First-principles data

Q: What does r2SCAN+D3(BJ) give for a neutral Pd-on-Ag antisite (next to 4 Ag and 8 Pd) in Pd6Ag5Sn (P2/m) (24-atom cell)?
A: The electronic density of states near the Fermi level (within about 0.4 eV) is 0.335 states/eV per atom.

Q: What does PBEsol give for Pt6NbAl8 (P-31m) (far pair)?
A: The electronic density of states near the Fermi level (within about 0.4 eV) is 0.355 states/eV per atom and the pair interaction energy E_int (negative values indicate attraction) is -0.044 eV.

Q: What does HSE06 give for Ag-site Cu (Cu_Ag) in Ag₂PtY (No. 139) (1 of 18 replaced)?
A: The electronic density of states near the Fermi level (within about 0.4 eV) is 0.252 states/eV per atom.

Task: estimate the PBEsol result for Fe₄SrBaSe₈ (No. 83) (remark: not the ground state).
Answer: electronic density of states near the Fermi level (within about 0.4 eV) 0.768 states/eV per atom, spin polarization ratio near the Fermi energy -8.82 % and largest local spin magnetic moment μ_spin 0.395 μ_B